free-standing (110) film of 7 cation layers cut from zinc blende (F-43m) GaN, indexed on a 4.5 × 4.5 × 4.5 Å cell, bare by r2SCAN+rVV10 (remark: not checked against measurements) => mean nearest-neighbor cation–anion distance in cation layer 1 from the surface (two-face average) 1.868 Å, mean nearest-neighbor cation–anion distance in cation layer 2 from the surface (two-face average) 1.949 Å, mean nearest-neighbor cation–anion distance in cation layer 3 from the surface (two-face average) 1.954 Å, mean nearest-neighbor cation–anion distance in cation layer 4 from the surface (two-face average) 1.948 Å
gaseous FeCl2(CO)3⁺, sextet, cation of: tricarbonyldichloroiron by ωB97X-D3(BJ) (remark: a ground state's spin is unsure) => minimum Hirshfeld spin population on a single CO ligand 0.06, max. Hirshfeld spin population per carbonyl ligand 0.07
gas-phase EI fragmentation pathway TeBr(NH2) + e⁻ → Te(NH2) + Br⁺ + 2e⁻ by B2GP-PLYP-D3(BJ)//ωB97X-D3(BJ) (remark: not checked against measurements) => thermochemical threshold Eth(0 K) 13.92 eV
*NH2 → *NH + *H on Mo3Si(110) (Si-terminated) by r2SCAN+rVV10//rev-vdW-DF2 (remark: the same calculation in rev-vdW-DF2 missed its lab check) => barrier height from the adsorbed reactant to the transition state 1.59 eV
Mo-site Zr paired with a neighbouring Se vacancy in free-standing ML 2H-MoSe2 by HSE06 (remark: such values missed their lab check) => ε(0/+1) − Ev -0.07 eV, Ec − ε(0/+1) 2.05 eV, position of the +1/0 defect transition level relative to E_vac -5.79 eV, ε(−1/0) − Ev 0.74 eV, Ec − ε(−1/0) 1.23 eV, position of the 0/-1 defect transition level relative to E_vac -4.98 eV
gaseous GaH(OMe), name: hydrido(methoxo)gallium by ωB97X-D3(BJ) => zero-point vibrational energy (ZPVE) 1.283 eV, harmonic frequency of the softest vibrational mode 58 cm^-1, ω_max (harmonic) 3095 cm^-1
copper adatom on the (311) face of fcc copper, ideal cut by RPBE + transition-state theory with r2SCAN vibrations (remark: the same calculation in r2SCAN missed its lab check) => log10[Dd (cm²/s)] along [0-11] at T = 300 °C -4.8, log10(δD_s / cm³ s⁻¹) at 100 °C along [0-11] -16.4, log10(δD_s / cm³ s⁻¹) at 300 °C along [0-11] -14.3, log10(δD_s / cm³ s⁻¹) at 400 °C along [0-11] -13.7
free-standing ZrO2 slab (parent phase: polar orthorhombic Pca21, orientation: (111), cation layers: 5), polar axis c, 1×2 cell, with 1 × (OH⁻ added on the positive face and H⁺ added on the negative face) per 92 Å² cell by r2SCAN+rVV10 (remark: not checked against measurements) => effective co-ordination number of cation layer 1, counting inwards from the face with positive bound polarisation charge 5.8, effective co-ordination number of cation layer 2, counting inwards from the face with positive bound polarisation charge 6.7, effective co-ordination number of cation layer 3, counting inwards from the face with positive bound polarisation charge 6.7, effective co-ordination number of cation layer 4, counting inwards from the face with positive bound polarisation charge 6.7, effective co-ordination number of cation layer 5, counting inwards from the face with positive bound polarisation charge 5.8
gas-phase dissociative ionization e⁻ + BaMe2 → BaMe + CH3⁺ + 2 e⁻ by r2SCAN-D4//ωB97X-D3(BJ) (remark: not checked against measurements) => thermochemical threshold Eth(0 K) 12.05 eV
product complex of the gas-phase reaction Al(CH3CH(CH3)O)(CH3)2 + B(OH)(OSiH3)2 → Al(OB(OSiH3)2)(CH3)2 + CH3CH(CH3)OH, singlet; second reactant: a molecular model of boron's hydroxyl; surface modeled: silica by ωB97X-D3(BJ) => entropy with respect to the infinitely separated reactants (298 K, 1 bar) -210.6 J/(mol K), q_Hirshfeld (first reactant fragment) 0.13 e
a-TiO2 substrate with 4.1 OH per nm² after the Ru(PhEt)(Et-chd) precursor has reacted with a surface O-H group to give bound O-Ru(PhEt)(Et-chd·H), reaction Ru(PhEt)(Et-chd·H)* + H2 → Ru(Et-chd·H)(H2)* + PhEt (with the co-reactant's H-H bond parted), 1.46 nm² cell, gas at 10 Pa by transition-state theory on rev-vdW-DF2//r2SCAN+rVV10 (remark: not checked against measurements; a lower path may exist; from a constrained structure, not a true saddle; one patch of a glass that a learned potential made; the precursor's own reaction is doubtful; with estimated vibrations) => Arrhenius activation energy at 250 °C, relative to the adsorbed state 0.60 eV, common logarithm of the forward reaction rate coefficient (per second, from the adsorbed state) at 250 °C 5.8, log10 of the reaction probability per impingement at T = 250 °C -6.8
coincidence interface of Ru(0001) with Si-terminated 3C-SiC(111), matched at 4:3 surface cells, rotated by 30°, SiC strained by 1.4% and 1.4% by RPBE (remark: not checked against measurements; an idealized interface) => work of separation between the interfacial Ru layer and the rest of the Ru 4.51 J m-2
clean (110) surface of tungsten, reaction HfCp(OMe)3 → C8H13HfO3* + H* (by C-H scission; HfCp(OMe)3 = (cyclopentadienyl)trimethoxohafnium) at a full inhibitor layer of acetic acid (bound by AcOH → C2H3O2* + ½ H2; 7.4 per nm²), less one molecule per cell,, 1.48 nm² cell, gas at 10 Pa by transition-state theory on rev-vdW-DF2//r2SCAN+rVV10 (remark: not checked against measurements; other bonds change too; with estimated vibrations) => common logarithm of the rate coefficient for the reverse process (per second) at 250 °C -3.8
bare TiN(100), ordered monolayer of the amine C6H7N (R-NH2 → RNH2*, R = phenyl), 3.2 molecules per nm², 2 per cell by r2SCAN+rVV10 on rev-vdW-DF2 geometries (remark: not checked against measurements) => energy of reaction per attached molecule starting from the unfunctionalised substrate and the gas (negative if downhill) -1.33 eV, work function of the surface without the monolayer 2.79 eV
diamond cubic Si (Fd-3m), B on Si's site next to interstitial O, charge -1, C1 but nearly Cs symmetry, local vibrational mode: the 3rd highest of 5 by r2SCAN => fractional contribution of the defect's boron atom to the kinetic energy of the mode 0.77, mode KE fraction on one Si (1.62 Å from defect O) 0.08, mode KE fraction on one Si (2.04 Å from defect B) 0.07, squared amplitude of the normalised mass-weighted eigenvector on a Si atom 2.09 Å from the defect B, larger of 2 such values 0.03, fraction of the mode's kinetic energy on a Si atom 2.09 Å from the defect's B atom (smaller fraction of 2 such atoms) 0.03, tilt of the defect B atom's oscillation direction away from ⟨100⟩ 6 degrees
pristine iridium (111) substrate, surface Ir atom (bonded to 9 Ir, and to 2 C of the adsorbate; level with the adsorbate-free surface's top heavy atom; one of 3 alike) beside reacted Ru(EtCp)2 (split into C14H17Ru (on Ir) and H (on Ir)), coverage 0.98 per nm² by r2SCAN ΔSCF on r2SCAN+rVV10 geometries (remark: its lab check passed, but had no case like this; other products may be lower) => binding energy of the Ir 4f7/2 photoemission line (zero at the Fermi level, calibrated using one measured line) 60.64 eV, iridium 4f7/2 core-electron binding energy shift (ΔCEBE) from the same level in the substrate -0.17 eV, ΔBE_initial(Ir 4f7/2) vs. substrate peak -0.30 eV, core-hole screening contribution to the Ir 4f7/2 BE shift relative to the substrate signal 0.13 eV
the reaction CH2CHCHCH* + O* → CHCHCHCH* + OH* on Ru(0001) by rev-vdW-DF2 (remark: this method missed its lab check) => energy barrier measured from the isolated adsorbed reactants 1.55 eV
gas-phase reaction iPr-dad → CH3CH(CH3)NCHCHN + CH3CHCH3, iPr-dad: 1,4-diisopropyl-1,4-diazabutadiene by r2SCAN+rVV10//PBE0-D3(BJ) (remark: not checked against measurements) => reaction enthalpy at 298 K 288.9 kJ mol⁻¹
the gas-phase reaction WO2I2 → WO2I + I by optB88-vdW//PBE0-D3(BJ) (remark: not checked against measurements) => reaction enthalpy at 298 K 317.9 kJ mol⁻¹
splitting of chemisorbed WOCl into adsorbed WO and a chlorine adatom on Si-terminated WSi2(112) with the tetragonal structure by harmonic transition-state theory on RPBE//rev-vdW-DF2 => log10 of the forward rate constant in s⁻¹ at 200 °C 6.6, log10 of the forward rate constant in s⁻¹ at 300 °C 7.6, log10 of the forward rate constant in s⁻¹ at 400 °C 8.3, log10 of the reverse rate constant in s⁻¹ at 300 °C, per site at unit coverages 5.6
a-MoO3 surface (4.1 OH nm⁻²) representing the native oxide of molybdenum, reaction [C2H5O]* + Hf(NMe2)4 → NMe2* + [C2H5O]Hf(NMe2)3 (Hf(NMe2)4 = tetrakis(dimethylamido)hafnium) at a full inhibitor layer of ethanol (bound by EtOH + OH* → C2H5O* + H2O; 3.4 per nm²), 1.46 nm² cell, gas at 10 Pa by transition-state theory on HSE06-D3(BJ)//r2SCAN+rVV10 (remark: not checked against measurements; from a constrained structure, not a true saddle; one patch of a glass that a learned potential made; with estimated vibrations) => log10 of the net turnover frequency in s⁻¹ at 150 °C, neglecting competing reactions 4.1, log10 of the net turnover frequency in s⁻¹ at 250 °C, neglecting competing reactions 4.1, log10 of the net turnover frequency in s⁻¹ at 350 °C, neglecting competing reactions 4.0
Ge–H bond cleavage in GeF3-H by F⁻ in aqueous solution, 3 further explicit waters, etchant at 1 mol/L, associative path by LC-ωPBE-D3(BJ)/SMD//B3LYP-D4 (remark: this method missed its lab check; ωB97M-V's barriers for Ge and SiGe are far above those from measured etch rates) => activation free energy at 25 °C (largest rise from the reactants or any earlier minimum, on or off the pathway) 93.4 kJ mol⁻¹, log₁₀(k_TST/s⁻¹) per bond (25 °C, [etchant] = 1 M) -3.6
reduced-density amorphous InGaZnO4 (ρ = 4.75 g cm⁻³), O atom (bonded to 2 In and 1 Ga; 2.71 Å from the defect) at an O vacancy (charge 0; the missing O was bonded to 2 In and 1 Ga; nearest metals In at 1.5 Å, Ga at 1.9 Å, Zn at 3.0 Å, In at 3.1 Å and Ga at 3.4 Å) by r2SCAN (remark: such values missed their lab check; a learned potential made the glass; includes a lasting rearrangement of the glass) => ¹⁷O quadrupolar coupling constant C_Q 3.76 MHz, ηQ 0.43
Zr–O bond cleavage in Zr(OH)2F-OZr(OH)3 (a cluster model of ZrO2) by HCl in aqueous solution, 3 further explicit waters, etchant at 1 mol/L, its parts already together, a path on which the metal first binds the new group by LC-ωPBE-D3(BJ)/SMD//B3LYP-D4 (remark: this method missed its lab check; the change with temperature is unreliable; the metal has fewer neighbors than in many solids, so may react far more easily than its film; the metal may hold too few waters; ωB97M-V's barriers on metals are below measured ones; forms with a further bridge, which can be much lower, were left out) => per-bond log10 TST rate (rate in s⁻¹) for 1 M preassociated etchant at T = 80 °C 5.0
reaction Ru(acac)(CO)2* → Ru(acac)(CO)* + CO* on Al-terminated RuAl(100), acac: acetylacetonate by r2SCAN+rVV10//rev-vdW-DF2 (remark: this method puts whole depositions too far uphill) => ΔE_rxn (species adsorbed separately) 0.92 eV
HCl-covered hydroxylated α-Al2O3(0001) (bridging OH 15.3 nm⁻², HCl 4.4 nm⁻²), reaction HCl(g) → HCl(surface, split or whole), 1.37 nm² cell by RPBE//r2SCAN+rVV10 (remark: not checked against measurements) => mean ΔE_rxn from zero up to this coverage -0.26 eV, mean reaction energy between 2.9 nm⁻² and this coverage -0.15 eV
a parallel bilayer of BN sliding from Ab Bc to Ab Ca stacking, at -1% biaxial strain, sites lettered from the bottom, anions in capitals by LDA (remark: not checked against measurements; the LDA lacks long-range dispersion) => energy per unit area required to separate the layers 10.37 meV/Å²
fluorinated rutile SnO2(110), with 4.7 terminal F and 4.7 bridging F per nm², after adsorbing 1.6 HF per nm², removal of one surface atom as H2O(g), 1.29 nm² cell by r2SCAN+rVV10 (remark: not checked against measurements; an upper bound; sensitive to the slab's thickness) => E_removal (easiest site found, any ligands from the surface) 4.20 eV
the reaction CH2NH* → CHNH* + H* on Ni/Si-terminated NiSi(010) (axes b < a < c) by RPBE//rev-vdW-DF2 (remark: not checked against measurements) => ΔE_rxn (species adsorbed separately) 0.37 eV
Te-substituted InAs (F-43m, 3.7% Te occupancy on the As site, 6.6×10²⁰ cm⁻³), periodic array of neutral dopants, at the undoped r2SCAN+rVV10 lattice by r2SCAN (remark: the same calculation in HSE06 missed its lab check) => Δm*_opt/m*_opt due to SOC (rigid-band undoped host, same electron count) 0.0 %
bare niobium (110) facet, etch step CH3Cl(g) → CH3 (on 3 Nb) + Cl (on 3 Nb) (CH3Cl breaking its C-Cl bond), 1.23 nm² cell by r2SCAN+rVV10 => zero-point energy change upon adsorption prior to reaction 0.01 eV, ZPE(product) − ZPE(separated reactants) -0.08 eV
H_i near the interface of nitrided SiO2 with polar-face 4H-SiC, 1.0 Å into the 4H-SiC from interface 1, the Si face, (0001), of 4H-SiC against nitrided SiO2, bonded to 1 C + 1 Si at charge +1, bonded to 2 Si at charge -1, Fermi level at the VBM of 4H-SiC, against H2 molecules by r2SCAN (remark: one site in one model; not checked against measurements) => formation energy of the +1 charge state 0.52 eV, formation energy of the 0 charge state 2.29 eV